{"compound": "quartz (SiO2)", "space_group": "P3_221", "system": "fluorine–tin complex (F_{O}–Sn_{Si}), total magnetic moment 1 μB for q = 0 and 0 μB for q = -1, metastable configuration at q = -1", "method": "r²SCAN", "remark": "it has rearranged away from the named sites; such values missed their lab check", "emission linewidth at 0 K for electron capture by the 0 charge state [eV]": 0.54, "photoluminescence linewidth at 0 K for recombination of a valence-band hole with the defect in charge state -1 [eV]": 0.54}
{"compound": "Si(110), with one H on each top Si atom", "system": "ordered monolayer of the alkyne C20H38 (Si-H* + R-C≡CH → Si-CH=CHR*, R = octadecyl), 4.79 molecules per nm², 2 per cell", "method": "rev-vdW-DF2", "remark": "this kind of calculation missed its lab check; such changes were mostly too negative", "work function shift ΔΦ on coating (vacuum-level step, excluding band bending) [eV]": -0.97}
{"compound": "ZrSSe (Se/Zr/S, bottom to top) atop monolayer PtSe2, AbC BaC stacking", "system": "stacking sequence read from the bottom up, capital letters denote anions, lattice-matched by strain", "method": "HSE06-D3(BJ) on r2SCAN+rVV10 geometries", "remark": "not checked against measurements; sensitive to the layer spacing, which this method didn't relax", "E_tot − E_tot(AbC AcB stacking) [meV per unit cell]": -20.81}
{"compound": "amorphous gallium-zinc oxide (1:5 Ga:Zn)", "system": "O atom (bonded to 4 Zn; 2.70 Å from the defect) at an O vacancy holding one H (charge -1; as H on metal; the missing O was bonded to 1 Ga and 2 Zn; nearest metals Ga at 1.5 Å, Zn at 1.5 Å, Zn at 1.9 Å, Zn at 3.1 Å and Zn at 3.2 Å)", "method": "r²SCAN", "remark": "such values missed their lab check; a learned potential made the glass; it may ionize in a larger cell; metals trap two of the electrons, and in HSE06 such forms are almost never as stable as charge +1", "¹⁷O quadrupolar coupling constant C_Q [MHz]": 2.00, "quadrupolar asymmetry parameter ηQ": 0.31}
{"compound": "(001)-oriented monoclinic ZrO2 after surface hydroxylation (7.5 × 10¹⁴ OH/cm² in bridging sites)", "system": "C atom (in C6H17HfN2O; bonded to 3 H and C; one of 2 alike) of the adsorbed product of the step O-Hf(NEtMe)3* + H2O → O-Hf(NEtMe)2(OH)* + HNEtMe (earlier: Hf(NEtMe)4 binds at O-H and loses NEtMe as HNEtMe), θ = 0.93 nm⁻²", "method": "r2SCAN on r2SCAN+rVV10 geometries", "remark": "the product may have lower forms", "Q_Bader of C (ground state) [e]": -0.01, "net Bader charge of the core-ionized carbon atom, core-hole charge included [e]": -1.11, "Bader electrons gained by the adsorbate upon core-hole creation (overestimates the charge transfer)": 0.10, "spread of the C 1s initial-state shifts across like atoms (highest minus lowest) [eV]": 0.21}
{"compound": "HfO2 (polar orthorhombic Pca2₁) doped with Sc on 6.25% of the cation sublattice and charge-balanced by vacancies on 1.56% of O sites", "system": "(001) thin film, in-plane biaxial strain 0%, one Hf30Sc2O63 quasirandom supercell, homogeneous ferroelectric switching along the Pbcm path in which O²⁻ penetrates the cation planes", "method": "r²SCAN", "remark": "not checked against measurements", "energy barrier for polarization reversal [meV per formula unit]": 179.5, "total energy change on polarization reversal with the dopant configuration frozen [meV per formula unit]": 1.9, "half of the polarisation reversal 2P_s along the c-axis [μC cm⁻²]": 68.6}
{"compound": "monoclinic Ga2O3", "system": "calcium–fluorine complex (Ca_{Ga}–F_{O}), q = 0, sites: O (3 Ga at 1.84–1.94 Å) and Ga (6 O at 1.94–2.07 Å)", "method": "r²SCAN", "remark": "such values missed their lab check", "initial-state O 1s core-level binding energy shift relative to the pristine crystal for an atom 3.1 Å from the defect center [eV]": 0.05, "initial-state O 1s core-level binding energy shift relative to the pristine crystal for an atom 3.4 Å from the defect center [eV]": -0.51, "initial-state O 1s core-level binding energy shift relative to the pristine crystal for an atom 3.6 Å from the defect center [eV]": 0.28, "initial-state O 1s core-level binding energy shift relative to pristine bulk for an atom 3.7 Å from the defect center (3rd highest value among 3 inequivalent site types at that distance) [eV]": 0.02, "O 1s BE(defective) − BE(pristine), initial state only, single atom, 2nd highest value of 3 kinds of site at 3.7 Å from the defect centre [eV]": 0.11, "initial-state O 1s ΔBE referenced to the defect-free host (1 atom, distance to defect center 3.7 Å, algebraic maximum over 3 nonequivalent sites at that distance) [eV]": 0.26}
{"compound": "decomposition of adsorbed CHCHCCHCC to adsorbed CCHCC and adsorbed C2H2 on the Ir(100) surface", "method": "RPBE//rev-vdW-DF2", "Ea from the adsorbed reactant [eV]": 1.31}